crystal  symmetry  case  functional  volume [Å³ per atom]
Sr₂ZrSnO₆  P4/mmm, No. 123  pressure: 4 GPa  rigid-ion Morse (force field)  13.6